First-principles data

HISS predicts that Fe on Hf's site in HfZrO4 (Pc) (net spin 4 μB at charge +2 and 5 μB at charge +1, in a metastable form at charge +2) (remark: the same atoms are lower as another defect; may be a broken-symmetry spin state; the spin is unsure; such values missed their lab check) has an emission width at 0 K (electron capture at charge +2) of 0.55 eV.
DD-r2SCAN predicts that a V_{O} center in MgO (Fm-3m) (N↑ − N↓ equivalent to 0 μB at q = +2 and 1 μB at q = +1) (remark: such values missed their lab check) has an emission width at 0 K (electron capture at charge +2) of 0.71 eV and an emission width at 0 K (hole capture at charge +1) of 0.70 eV.
DD-r2SCAN predicts that Al on Hf's site next to a vacancy of O in monoclinic HfO2 (P21/c) (on the O site with 4 Hf neighbours at a mean 2.20 Å, net spin 1 μB at charge 0 and 0 μB at charge -1, in a metastable form at charge 0) (remark: such values missed their lab check) has an emission width at 0 K (electron capture at charge 0) of 0.49 eV.
DD-r2SCAN predicts that a Cl_{C} center in C (Fd-3m) (N↑ − N↓ equivalent to 2 μB at q = +1 and 3 μB at q = 0) (remark: the spin is unsure; such values missed their lab check) has an emission width at 0 K (electron capture at charge +1) of 0.51 eV and an emission width at 0 K (hole capture at charge 0) of 0.42 eV.
HISS gives a P_{Ge}-V_{Ge} pair in diamond-cubic Ge (Fd-3m) (N↑ − N↓ equivalent to 1 μB at q = 0 and 0 μB at q = -1) (remark: the spin is unsure; a lower electronic state was found; such values missed their lab check) an emission width at 0 K (electron capture at charge 0) of 0.11 eV and an emission width at 0 K (hole capture at charge -1) of 0.10 eV.
HSE gives a C_{Al} center in sapphire (Al2O3) (N↑ − N↓ equivalent to 1 μB at q = 0 and 0 μB at q = -1) (remark: it has rearranged away from the named sites; such values missed their lab check) an emission width at 0 K (hole capture at charge -1) of 0.92 eV.
HISS predicts that a C_{O} center in bixbyite In2O3 (total spin moment of 1 μB in the +5 charge state and 0 μB in the +4 charge state, with a metastable structure in the +4 charge state) (remark: it has rearranged away from the named sites; one charge is never the lowest (negative U); the same atoms are lower as another defect; an unsure charge correction; the host also self-traps holes; such values missed their lab check) has an emission width at 0 K (hole capture at charge +4) of 0.43 eV.
HISS gives an Al_{Si}-C_{Si} pair in beta-Si3N4 (N↑ − N↓ equivalent to 1 μB at q = -2 and 0 μB at q = -3) (remark: the pair isn't bound at some charges; such values missed their lab check) an emission width at 0 K (hole capture at charge -3) of 0.88 eV.
HISS predicts that O on N's site next to interstitial H in wurtzite AlN (P63mc) (net spin 1 μB at charge +1 and 0 μB at charge 0) (remark: one charge is never the lowest (negative U); such values missed their lab check) has an emission width at 0 K (electron capture at charge +1) of 0.88 eV.
r²SCAN gives Zr on Cd's site in zinc-blende CdTe (F-43m) (net spin 0 μB at charge +2 and 1 μB at charge +1) (remark: such values missed their lab check) an emission width at 0 K (electron capture at charge +2) of 0.13 eV and an emission width at 0 K (hole capture at charge +1) of 0.13 eV.
HSE predicts that a F_{i} center in alpha-quartz SiO2 (P3_221) (N↑ − N↓ equivalent to 1 μB at q = 0 and 0 μB at q = -1) (remark: such values missed their lab check) has an emission width at 0 K (electron capture at charge 0) of 0.68 eV and an emission width at 0 K (hole capture at charge -1) of 0.52 eV.
DD-r2SCAN predicts that an Al_{Ga}-V_{O} pair in beta-Ga2O3 (Ga site: 6-fold O coordination, mean distance 2.00 Å, O site: 3-fold Ga coordination, mean distance 1.87 Å, net moment 1 μB (q = +1) and 0 μB (q = 0), metastable geometry for q = +1) (remark: one charge is never the lowest (negative U); the pair isn't bound at some charges; such values missed their lab check) has an emission width at 0 K (electron capture at charge +1) of 0.55 eV.
HISS gives a N_{O} center in rutile GeO2 (N↑ − N↓ equivalent to 1 μB at q = 0 and 0 μB at q = -1) (remark: such values missed their lab check) an emission width at 0 K (hole capture at charge -1) of 0.66 eV.
HISS gives a N_{C}-V_{Si} pair in 4H-SiC (hexagonal C site plus cubic (k) Si site, M(q = -2) = 1 μ_B, M(q = -3) = 0 μ_B) (remark: such values missed their lab check) an emission width at 0 K (hole capture at charge -3) of 0.45 eV.